DFT results

Calculations on the reaction O-[C4H12NSi]* + Ru(EtCp)(NC4H4) → O-Ru(NC4H4)* + [C4H12NSi]EtCp (Ru(EtCp)(NC4H4) = (ethylcyclopentadienyl)(pyrrolyl)ruthenium) at a full inhibitor layer of bis(dimethylamino)dimethylsilane (bound by SiMe2(NMe2)2 + H* → SiC4H12N* + C2H7N; 2.1 per nm²) on amorphous SiO2 with 4.1×10¹⁴ OH/cm² (1.45 nm² cell, gas at 10 Pa) with transition-state theory on ωB97M-V//r²SCAN+rVV10 (remark: not checked against measurements; a higher saddle may lie on the way; from a constrained structure, not a true saddle; one patch of a glass that a learned potential made; the slab has a lower form; with estimated vibrations) yield a log10 of the surface reaction rate constant relative to the adsorbed state, k in s⁻¹, T = 250 °C of -25.5.

With transition-state theory on HSE06-D3(BJ)//r²SCAN+rVV10, we obtain for the reaction N-H* + Ru(chd)(CO)3 → N-Ru(CO)3(chd·H)* (Ru(chd)(CO)3 = tricarbonyl(1,3-cyclohexadiene)ruthenium) on amorphous Si3N4 with 4.3 NH2 and 4.3 NH per nm² (1.16 nm² cell, gas at 10 Pa) (remark: r2SCAN+rVV10 missed its lab check on sticking probabilities; a lower path may exist; its edge-sharing tetrahedra may be unusually reactive; one patch of a glass that a learned potential made; the slab has a lower form; with estimated vibrations) a log10 of the surface reaction rate constant relative to the adsorbed state, k in s⁻¹, T = 250 °C of -9.2.